DFT results

| compound | space group | functional | mean atomic volume [Å3/atom] |
|---|---|---|---|
| orthorhombic Sr2ZrSnO6 | Pmm2 | PBEsol | 14 |
| monoclinic Sn4STe3 | Pm | optB88-vdW | 33 |